Computed values

Crystal; System; Functional; Rhodium 3d5/2 electron binding energy below the Fermi level after calibration against a single experimental peak [eV]; Rh 3d5/2 CLS relative to the substrate component [eV]
bare Rh(111) surface; "surface Rh atom (bonded to 9 Rh, and to S of the adsorbate; 0.1 Å above the adsorbate-free surface's top heavy atom; one of 2 alike) beside intact adsorbed SO2, 1.01 nm⁻² coverage"; RPBE ΔSCF on r²SCAN+rVV10 geometries; 307.05; -0.17